First-principles data

When the reaction O-SnBr3* + H2O → O-SnBr2(OH)* + HBr (co-reactant's ligand exchange; following O-H* + SnBr4 → O-SnBr3* + HBr; the grafted Sn is bonded to three O of the surface) on a-InGaZnO4 surface, OH coverage 6.9 nm⁻² (surface cell area 1.16 nm²) is calculated with r2SCAN+rVV10 (remark: one patch of a glass that a learned potential made; other bonds change too), the Sn-O bond length of the newly formed bond in the product is 2.09 angstrom.

We ran r2SCAN+rVV10 on the reaction O-H* + SnEt4 → O-SnEt3* + C2H6 (first ligand exchange) on α-cristobalite SiO2(101) with 4.9 single silanols per nm² (1.63 nm² cell) and found that its length of the newly formed Sn–O bond in the product is 2.03 angstrom.

When the reaction O-H* + O-SnMe3* → (O)2SnMe2* + CH4 (later ligand exchange; following O-H* + SnMe4 → O-SnMe3* + CH4; the grafted Sn is bonded to one O of the surface) on hydroxylated rutile SnO2(110) with terminal OH at 4.7 nm⁻² and bridging OH at 4.7 nm⁻² (surface cell area 1.29 nm²) is calculated with r2SCAN+rVV10 (remark: sensitive to the slab's thickness), the Sn-O bond length of the newly formed bond in the product is 1.96 angstrom.